Simulation summary

CsAlC2O6 (#148) / r2SCAN-L (remark: doubtful) / hole effective mass (harmonic mean over directions) 4.243 mₑ
CaCo3B (#221) / r2SCAN+rVV10 / average volume per atom 13 Å3/atom